{"formula": "bare RuAl(110)", "case": "surface Ru atom (bonded to 6 Al and 4 Ru, and to 2 C of the adsorbate; 0.1 Å above the adsorbate-free surface's top heavy atom; one of 2 alike) beside intact adsorbed benzotriazole, coverage 1.00 per nm²", "xc": "r2SCAN+rVV10", "distance from Ru to its nearest bonded Al neighbour [Å]": 2.55, "Ru-Al bond length (max) [Å]": 2.68, "length of the shortest ruthenium–ruthenium bond [Å]": 2.96, "maximum Ru–Ru bond length [Å]": 3.10, "minimum substrate–adsorbate bond length d(Ru–C) [Å]": 2.18, "d_max(Ru–C) to the adsorbate [Å]": 2.25}